When cubic KTaO₃ (1 0 0) is calculated with DFT-r2SCAN, the E_surf is 0.97 J/m².
We ran r2SCAN+rVV10 on trigonal HgCd₂PoTe₂ (112̄0) [No. 156] and found that its E_surf is 0.31 J/m².
When monoclinic BiSn₄PTe₄ (3 1 2̄) [No. 8] is calculated with DFT-r2SCAN, the E_surf is 0.26 J/m².
We ran r2SCAN+rVV10 on tetragonal LiThSb₂ (1 0 3) [No. 139] and found that its E_surf is 0.86 J/m².
We ran DFT-r2SCAN on orthorhombic Cs₂Te₂S (2 0 1) [No. 62] and found that its E_surf is 0.14 J/m².
When cubic NiP₂ (1 1 1) [No. 205] (no spin) is calculated with DFT-r2SCAN, the E_surf is 1.43 J/m².
When orthorhombic CsAgCdTeSe (1 0 1) [No. 62] is calculated with r2SCAN+rVV10, the E_surf is 0.44 J/m².
We ran DFT-PBEsol on the (001) surface of AgCd4O4 [I4/m] and found that its E_surf is 0.33 J/m².
When the (001) surface of HfWRe2N6 [C2221] is calculated with DFT-r2SCAN (remark: may be polar), the E_surf is 3.23 J/m².
When tetragonal Y₃AlSi₅ (1 1 0) [No. 109] is calculated with DFT-PBEsol, the E_surf is 0.87 J/m².
We ran r2SCAN+rVV10 on tetragonal ReF₄ (0 0 1) [No. 139] and found that its E_surf is 0.35 J/m².
When the (100) surface of Ba4MgSb3O12 [Im-3m] is calculated with DFT-r2SCAN, the E_surf is 0.88 J/m².
We ran DFT-r2SCAN on orthorhombic Sr₃AgHClF₃ (0 0 1) [No. 44] and found that its E_surf is 0.08 J/m².
We ran DFT-r2SCAN on the (100) surface of Ag2CuTaS4 [P-42m] (remark: may be polar) and found that its E_surf is 0.55 J/m².
When the (11-1) surface of CdZn2I6 [Pc] is calculated with r2SCAN+rVV10, the E_surf is 0.15 J/m².
When hexagonal ordered Ta₀.₅Nb₀.₅C (101̄3) [No. 194] is calculated with DFT-r2SCAN, the E_surf is 2.51 J/m².
We ran DFT-r2SCAN on rhombohedral Ca₅MgZn₈O₂N₈ (0001) [No. 166] and found that its E_surf is 0.86 J/m².
We ran r2SCAN+rVV10 on triclinic ordered Cs₂Te₁.₅S₁.₅ (1 1̄ 1) [No. 1] and found that its E_surf is 0.26 J/m².
We ran r2SCAN+U on triclinic Cu₃Ta₇O₁₉ (1 0 0) [No. 2] and found that its E_surf is 1.34 J/m².
We ran DFT-r2SCAN on β-Si₃N₄ (112̄0) and found that its E_surf is 2.16 J/m². In the lab, Si3N4 (phase not stated) shows a mean surface energy of 1.8 J/m² (clean powder).
We ran DFT-r2SCAN on hexagonal AlBO₃ (112̄1) [No. 182] and found that its E_surf is 1.15 J/m².
We ran DFT-r2SCAN on the (012) surface of Al4Si3O12 [Pnma] and found that its E_surf is 1.34 J/m².
When orthorhombic AgBiTi₂O₆ (2 1 0) [No. 26] is calculated with r2SCAN+rVV10, the E_surf is 1.12 J/m².
We ran DFT-r2SCAN on orthorhombic ordered Sn₀.₇₅Ge₀.₂₅O₂ (0 0 1) [No. 71] and found that its E_surf is 1.21 J/m².
When monoclinic AlBS₃ (0 1 0) [No. 9] is calculated with DFT-r2SCAN (remark: may be polar), the E_surf is 0.37 J/m².
When cubic Ba₃PbSe₄ (1 1 0) [No. 221] is calculated with r2SCAN+rVV10, the E_surf is 0.54 J/m².
We ran DFT-r2SCAN on the (011) surface of Sr3UO6 [P21/c] (remark: perhaps lowered by a distortion) and found that its E_surf is 0.99 J/m².
We ran DFT-r2SCAN on monoclinic Ba₂YbSc₂S₆ (0 1 0) [No. 15] and found that its E_surf is 0.37 J/m².
We ran DFT-PBEsol on hexagonal Ti₂VC₃ (101̄0) [No. 194] and found that its E_surf is 2.50 J/m².
We ran r2SCAN+rVV10 on orthorhombic NF₃ (0 2 1) [No. 62] and found that its E_surf is 0.10 J/m².
When cubic Sr₃LaO₄ (3 1 0) [No. 221] is calculated with DFT-r2SCAN, the E_surf is 0.72 J/m².
When WC-type ZrS (101̄0) is calculated with DFT-r2SCAN, the E_surf is 1.63 J/m².